Computed values

HSE06 on r²SCAN geometries run on low-density amorphous InGaZnO4 (5.53 g/cm³), O atom (bonded to 2 Ga and 3 Zn at 1.86 to 2.35 Å), defect-free, melt-quenched sample 3 (remark: such values missed their lab check; a learned potential made the glass) finished: C_Q (e²qQ/h) of ¹⁷O = 1.11 MHz
CCSD(T)//ωB97X-D3(BJ) run on dissociation of SiH2I2 into SiH2I and I in the gas phase (remark: not checked against measurements) finished: bond dissociation energy D_0 = 3.01 eV
PBE0-D3(BJ)/SMD//B3LYP-D4 run on Si-C cleavage by OH⁻(aq) in SiF3-CH2SiH3 (cluster model for SiC or SiCO), associative attack at 1 molar etchant, with 3 more water molecules included explicitly (remark: this method missed its lab check; no saddle was found, so a constrained structure stands in for it) finished: activation free energy ΔG‡ from the isolated reactants to TS1 at 25 °C (H transfer with formation of the Si-O bond) = 37.2 kJ/mol
ωB97M-V/C-PCM//B3LYP-D4 run on aqueous cleavage of the Ge-Si bond of GeH-Si at a corner of a ten-atom cage cut from silicon and capped with H, as on a (111) face, with Si elsewhere (a cluster model of SiGe) by F⁻, extra explicit waters: 3, etchant: 1 M, mechanism: direct (no adduct), path: alternative to the lowest found (remark: this method missed its lab check; rough, as a constrained structure stands in for a saddle; ωB97M-V's barriers for Ge and SiGe are far above those from measured etch rates) finished: largest free energy barrier at 25 °C measured from the reactants or any preceding minimum = 166.8 kJ/mol